An In atom (bonded to 5 O; to 6 O without the defect; 2.24 Å from the defect) at an O vacancy with one H 3.8 Å away (charge -1; as H on metal; the missing O was bonded to 3 In and 1 Zn; the metals nearest to the vacant site are Zn at 1.8 Å, In at 1.8 Å, In at 2.2 Å, Zn at 2.9 Å and In at 3.2 Å) in a-In-Zn-O (cation ratio In:Zn = 2:1) was studied in r2SCAN (remark: not checked against measurements; a learned potential made the glass; it may ionize in a larger cell; metals trap two of the electrons, and in HSE06 such forms are almost never as stable as charge +1; without the cell's charged background, about 0.2 eV higher per unit of positive charge; with the core hole its sign may differ), where its initial-state In 1s core-level binding energy shift relative to the In average in the defect-free film equals -0.03 eV and its defect-induced initial-state shift in the In 1s binding energy of the same atom equals 0.15 eV.